Task: estimate the HISS result for an O vacancy near the interface of amorphous Al2O3 on amorphous InGaZnO4 (2.0 Å into the amorphous Al2O3 from interface 1) (remark: one site in one model; a metastable level in HSE06; the same calculation in HSE06 missed its lab check).
Answer: +1/0 trap level above the valence band edge of amorphous InGaZnO$_{4}$ 2.92 eV

Task: estimate the r2SCAN result for O vacancy with 2 added F atoms near the amorphous SiO$_{2}$/amorphous InGaZnO$_{4}$ interface (distance from interface 1 into the amorphous SiO$_{2}$: 5.6 Å) (remark: one site in one model; the same calculation in HSE06 missed its lab check).
Answer: +1/0 trap level above the valence band edge of amorphous InGaZnO$_{4}$ 0.43 eV